| crystal | system | theory | remark | standard Gibbs energy change (ΔG°, 25 °C) [kJ/mol] |
|---|---|---|---|---|
| aqueous conversion of [WO2(HPO4)(H2PO4)(OH)(H2O)]²⁻ (distorted octahedral, singlet, ligand bound by 2 phosphoryl O, protonated at phosphoryl O ×3) to [WO2(HPO4)2]²⁻ (octahedral, singlet, ligand bound by 4 phosphoryl O, protonated at phosphoryl O ×2) | balanced by liquid water; ligand, in any protonation state: phosphate | r²SCAN-D4/SMD//B3LYP-D4 with no outer waters | not checked against measurements | 11.0 |